DFT results

Crystal & System & Method & Remark & Total energy with respect to the polar structure [meV per 8-atom cell] \\
\hline
NbOI$_2$-structured monolayer NbOBr$_2$ & at +4% strain along the metal-oxygen chain axis with the other axis held, in a form with the cell's two metals shifted opposite ways, on the polar form's lattice & LDA & not checked against measurements & 17.37 \\
NbOI$_2$-structured monolayer NbOCl$_2$ & at +2% strain along the halogen-bridged axis with the other axis held, in a form with no polar shift, on the polar form's lattice & r²SCAN+rVV10 & not checked against measurements & 34.60 \\